DFT results

Q: What does DD-PBE0 on HSE06 geometries give for W on In's site next to a vacancy of In in InGaZnO4 (P2/m) (Ga and Zn ordered in rows, charge +1, spin 1/2, on the In site with 6 O at a mean 2.19 Å and the In site with 6 O at a mean 2.19 Å, about C1 symmetry, nucleus: Zn with 5 O at 1.97 to 2.20 Å, 2.02 Å from the atom with the most spin)?
A: The quadrupole coupling eQVzz/h of ⁶⁷Zn is -6.49 MHz and the net spin on the atom (in its Voronoi cell) is 0.007 electrons.

Q: What does HSE give for interstitial O in wurtzite ZnO (P63mc) (charge +1, spin 1/2, about C1 symmetry, nucleus: Zn with 4 O at 1.92 to 2.10 Å, 2.1 Å from the atom with the most spin)?
A: The quadrupole coupling eQVzz/h of ⁶⁷Zn is 42.5 MHz, the field-gradient asymmetry η is 0.11, the net spin on the atom (in its Voronoi cell) is 0.014 electrons, the net s spin on the atom (in its PAW sphere) is -0.002 electrons, the net p spin on the atom (in its PAW sphere) is 0.004 electrons and the net d spin on the atom (in its PAW sphere) is 0.014 electrons.